DFT results

[r2SCAN+rVV10] hydrogen-passivated Si0.5Ge0.5(100)-2×1 surface with a single H bonded to every dimer atom, etch step (*Ge)2(*SiH)Ge• + CH2F2(g) → (*Ge)2(*SiH)GeF + CH2F(g) (the dangling bond taking F from CH2F2), supercell cross-section 1.22 nm² (remark: one random arrangement of the alloy): μ_⊥(TS) − μ_⊥(initial surface) per cell, positive toward the vacuum = 0.32 e Å, Hirshfeld charge of the reacting Ge in the TS = 0.10 e, Hirshfeld charge of the reacting C in the TS = 0.11 e, Hirshfeld charge of the reacting F in the TS = -0.19 e, change in outward dipole moment per cell after the reaction step and removal of any gaseous product, relative to the surface before the step = -0.21 e Å
[r2SCAN+rVV10] amorphous SiO2 with 4.1 OH per nm², etch step (*O)SiF3 + H(g) → *OH + SiF3(g) (H• breaking the last Si-O back bond, from the O side; once the site has reacted with 2 HF), at a site with one Si that starts bonded to F at 1.56, F at 1.57, F at 1.57 and O at 1.60 Å, whose 1.60 Å bond breaks, 1.45 nm² cell (remark: one patch of a glass that a learned potential made; one site of one small amorphous model; the surface is metastable, as it has a lower form): change in outward dipole moment per cell after the reaction step and removal of any gaseous product, relative to the surface before the step = 0.16 e Å